compound, system, method, result
hexagonal BN, "pair made of substitutional beryllium on the boron site and substitutional carbon on the nitrogen site, at the measured lattice, charge +1, spin 1/2, about Cs symmetry", DD-PBE0 on HSE06 geometries, total net spin on boron atoms 0.01 electrons; total net spin on beryllium atoms 0.02 electrons; total net spin on carbon atoms -0.12 electrons; total net spin on nitrogen atoms 1.10 electrons
zinc blende SiC, "pair made of substitutional boron on the carbon site and substitutional boron on the silicon site, 3C polytype, charge -1, spin 1/2, about C3v symmetry", r2SCAN on HSE06 geometries, total net spin on boron atoms 0.59 electrons; total net spin on carbon atoms 0.30 electrons; total net spin on silicon atoms 0.11 electrons
diamond (C), "pair made of a boron substitutional and a tin substitutional, charge 0, spin 1/2, about C3v symmetry", PBEsol on HSE06 geometries, total net spin on boron atoms 0.32 electrons; total net spin on carbon atoms 0.54 electrons; total net spin on tin atoms 0.15 electrons